Calculated properties

Calculations on Sr on La's site next to a vacancy of O in hexagonal La2O3 (space group P-3m1) (in its lowest form at each charge) with r2SCAN (remark: not checked against measurements) yield a relaxation volume (charge +1, Fermi level at the valence band top) of 1.2 Å³, a relaxation volume (charge +1, Fermi level at the conduction band bottom) of 1.5 Å³, a slope of the formation energy with tensile biaxial strain in the (001) plane (charge +1, Fermi level at the valence band top) of 18 meV/% and a slope of the formation energy with tensile strain under uniaxial stress along [100] (charge +1, Fermi level at the valence band top) of 3 meV/%. With LAK on r²SCAN geometries, we obtain for an O atom (of a hydroxyl; neighbours Ga at 1.96 Å (which has 5 O), Ga at 2.28 Å (5 O), In at 2.28 Å (6 O); H at 0.990 Å; 0.99 Å from the defect) at interstitial H (charge +1; as a hydroxyl; nearest metals Ga at 2.4 Å, In at 2.6 Å, Ga at 2.7 Å, In at 2.7 Å and Ga at 2.8 Å) in amorphous In-Ga mixed oxide with a molar In-to-Ga ratio of 2:1 (remark: such values missed their lab check; a learned potential made the glass) a quadrupole coupling C_Q of ¹⁷O of -4.76 MHz and a field-gradient asymmetry η of 0.48. With harmonic transition-state theory on rev-vdW-DF2, we obtain for 1,3-cyclohexadiene dissociation (C6H8* → cyclo-CH2CHCHCHCHCH* + H*) on Pt(111) (chd: 1,3-cyclohexadiene) (remark: this method missed its lab check on barriers) a log10 of the forward rate constant in s⁻¹ (200 °C) of 7.2, a log10 of the forward rate constant in s⁻¹ (300 °C) of 8.3, a log10 of the forward rate constant in s⁻¹ (400 °C) of 9.0, a log10 of the backward rate constant in s⁻¹ (300 °C, per site at unit coverages) of 4.2 and a log10 of the reaction probability per collision from the gas (300 °C) of 0.0. Calculations on an O atom (neighbours Ga at 1.85 Å (which has 4 O), Zn at 2.00 Å (3 O), In at 2.05 Å (5 O), Zn at 2.42 Å (6 O); 2.78 Å from the defect) at an O vacancy (charge 0; the missing O was bonded to 1 In and 2 Zn; nearest metals Zn at 1.7 Å, Zn at 1.8 Å, In at 1.8 Å, In at 3.2 Å and Ga at 3.5 Å) in amorphous multicomponent oxide with In, Ga and Zn cations in a mole ratio of 3:1:2 with r²SCAN ΔSCF (remark: not checked against measurements; a learned potential made the glass) yield a core-level O 1s binding-energy shift (relative to its element's mean in the defect-free film) of 0.37 eV. With rev-vdW-DF2, we obtain for the reaction Rh(EtCp)(CO)2* → Rh(EtCp)(CO)* + CO* on Rh(111) precovered with 10.2 O per nm² (1.57 nm² cell) a Rh-C distance in the transition state (breaking bond) of 3.04 Å, a magnitude of the transition state's imaginary frequency (rigid slab) of 41 cm-1, a net Bader charge on the adsorbate in the transition state of 0.44 e and a zero-point correction to the forward barrier of 0.00 eV. Calculations on one impact of a neutral 25 eV Xe atom on WSe2 monolayer (θ_in = 0°, aimed 0.1 Å from the uppermost W atom along a line 1.84 Å and 1.87 Å from top Se atoms, surface at 0 K, depth below the host's top atom, negative if above) with r²SCAN molecular dynamics (remark: one trajectory, not a mean) yield a distance from the projectile to its nearest atom (at 1.3 fs) of 4.24 Å, a distance from the projectile to its nearest atom (at 11.6 fs) of 3.69 Å, a distance from the projectile to its nearest atom (at 22.3 fs) of 3.15 Å, a distance from the projectile to its nearest atom (at 33.5 fs) of 2.67 Å, a distance from the projectile to its nearest atom (at 46.2 fs) of 2.35 Å and a distance from the projectile to its nearest atom (at 52.7 fs) of 2.31 Å. Calculations on the reaction ScBr3* + Si* → ScBr2* + SiBr* on Sc/Si-terminated ScSi(010) (axes c < a < b) with rev-vdW-DF2 (remark: this method puts whole depositions too far uphill; an adsorbate has partly split) yield a reaction energy (each species adsorbed separately) of 1.63 eV. With r2SCAN, we obtain for the point defect Sb_Al in TiAl3 (space group I4/mmm, tetragonal) (most favorable crystallographically distinct site, rich conditions limited only by the pure elements or spontaneous vacancies, no other intermetallics or compounds included) (remark: not checked against measurements) a solution energy (Ti-rich, Sb from bulk Sb) of -0.26 eV and a solution energy (Al-rich, Sb from bulk Sb) of 0.32 eV.